Computed values

- Cu2UGe2 (I4/mmm): r2SCAN+SOC N(E) within ~0.2 eV of E_F 0.579 states/eV per atom, maximum spin magnetic moment on a single atom 2.403 μ_B, maximum absolute site-resolved orbital moment m_orb 1.295 μ_B [expt.: ordered moment = 1.6 μB (ThCr2Si2 type, for U)]
- BiPd6Sr (Cmmm): SevenNet-l3i5 (machine-learned potential) (remark: without LO-TO splitting) top zone-centre optical mode 162 1/cm
- AmCl3 (P63/m): MS0 formation enthalpy -2.07 eV per atom [expt.: formation enthalpy = -251.3 kcal/mol (298 K)]
- ZrLaN2 (R-3m): AM05 N(E) within ~0.2 eV of E_F 0.272 states/eV per atom, mean magnitude of the group velocity on the Fermi surface 7.319 10⁵ m/s
- Zn2Si2P3Sb (C2): PBEsol+D3 calculated direct band gap 0.881 eV
- AgCu2Sb (P4/mmm): DFT-LDA (remark: doubtful) mean magnitude of the group velocity on the Fermi surface 9.669 10⁵ m/s
- Ce2Pd4CuGa3 (P-4m2): mBEEF N(E) within ~0.2 eV of E_F 0.683 states/eV per atom, spin polarization near the Fermi level 32.21 %, maximum spin magnetic moment on a single atom 0.951 μ_B
- NpSi (P21/m), +4.5% biaxial strain in the (100) plane: HSE06 hybrid DFT total magnetic moment per atom 0.00 μB/atom
- RuGe3O8 (Immm), on the lattice of RuIr3O8: MS2 total magnetic moment per atom 0.17 μB/atom
- GaSc4YN6 (P3m1): optB88-vdW electron effective mass 0.29 m₀
- AlCr5 (C2/m): RPA@r2SCAN formation enthalpy -0.03 eV per atom
- GaZr4Si (I422), at 6 GPa: r2SCAN+SOC calculated energy band gap 0.00 eV
- hexagonal WO3 (P6/mmm): MS-PBEl electron effective mass 0.26 m₀ [expt.: WO3 (P21/c): electron mass = 0.9 m_e (298 K, approximate value)]
- ScSb3Se4Te2, sheet, +1% uniaxial strain in its plane, at right angles to a shortest lattice vector: r2SCAN meta-GGA lattice parameter a 4.056 Å, unit-cell parameter b 7.225 Å, avg. NN distance r_NN 2.784 Å, thickness between the outermost atoms 6.856 Å, smallest first-neighbour distance of selenium 2.675 Å, distance from Se to its farthest first-shell neighbor 3.258 Å
- Mn2N (P-31m), spins parallel: DFT (PBEsol) maximum spin magnetic moment on a single atom 1.601 μ_B, N(E) within ~0.2 eV of E_F 0.919 states/eV per atom, spin polarization near the Fermi level 4.20 % [expt.: Mn2N (ξ-Fe2N type, Pbcn): ordered moment = 1.4 μB (for Mn, 230 K, neutron diffraction)]
- Mg2ZnCdO4 (P1), P1 order: B1WC median ħω of optical transitions 10.35 eV